formula; space group; case; method; result
MgTiS3; P1, no. 1; [100]–[010] shear strain: +0.75%; MACE-MPA-0 (machine-learned potential); "strain energy 0.118 meV/atom; τ_shear 0.233 GPa"
V2TaNbO8; C2/m, no. 12; uniaxial strain ε = -1.5% along [100]; MACE-MPA-0 (machine-learned potential); "strain energy 0.951 meV/atom; uniaxial stress (tension positive) -1.707 GPa"
Sn3Si; P-4m2; -4.5% biaxial strain in the (100) plane, other dimensions held; GFN1-xTB (tight binding); "strain energy 55.94 meV/atom; mean in-plane stress (negative in compression) -7.055 GPa"
MgCu6Zn; P4/mmm, no. 123; under biaxial strain of +1.6% in the (110) plane, other dimensions fixed; CHGNet 0.3.0 (machine-learned potential); "strain energy 4.597 meV/atom; mean in-plane stress (negative in compression) 3.253 GPa"
zinc-blende BeS; F-43m, no. 216; uniaxially strained by +1.5% along [001], zero transverse strain; r2SCAN; "strain energy 1.538 meV/atom; uniaxial stress (tension positive) 2.410 GPa"
SiO2; P6222; +2% biaxial strain in the (10-10) plane, other dimensions held; PBEsol; "strain energy 9.945 meV/atom; mean in-plane stress (negative in compression) 5.939 GPa"
Ga3P2As; P-4m2, no. 115; uniaxially strained by +2.25% along [100], zero transverse strain; GFN1-xTB (tight binding); "strain energy 4.093 meV/atom; uniaxial stress (tension positive) 2.479 GPa"
HfZrCu2Si4; P4mm, no. 99; under biaxial strain of +2% in the (001) plane, other dimensions fixed; PET-OMat-S (machine-learned potential); "strain energy 12.03 meV/atom; mean in-plane stress (negative in compression) 5.968 GPa"
rock-salt SnSe; Fm-3m; -1.5% uniaxial strain along [001]; PBEsol; "strain energy 3.051 meV/atom; uniaxial stress (tension positive) -2.399 GPa"
NaAgO2; C2/m, no. 12; [010]–[100] shear strain: +1.5%; PBEsol; "strain energy 0.150 meV/atom; τ_shear 0.245 GPa"
Cs2HfI6; Fm-3m, no. 225; biaxially strained by +3% in the (110) plane; PBE; "strain energy 3.429 meV/atom; mean in-plane stress (negative in compression) 0.354 GPa"
SnSi4Ge11; Pm, no. 6; biaxially strained by +2% in the (010) plane; PBEsol; "strain energy 8.753 meV/atom; mean in-plane stress (negative in compression) 2.939 GPa"
Ruddlesden-Popper Sr2TiO4; I4/mmm; +2% biaxial strain in the (110) plane, other dimensions held; LAK; "strain energy 9.997 meV/atom; mean in-plane stress (negative in compression) 6.022 GPa"
ZnSnN2; R3m, no. 160; under biaxial strain of +2% in the (0001) plane, other dimensions fixed; PET-OMAD-S (machine-learned potential); "strain energy 11.13 meV/atom; mean in-plane stress (negative in compression) 6.368 GPa"
InGaN2; P-4m2, no. 115; biaxially strained by +1% in the (001) plane; PET-OMAD-S (machine-learned potential); "strain energy 1.522 meV/atom; mean in-plane stress (negative in compression) 1.794 GPa"
Ba4HfO6; R-3c, no. 167; uniaxial strain ε = +1.5% along [0001]; PBEsol; "strain energy 2.049 meV/atom; uniaxial stress (tension positive) 2.536 GPa"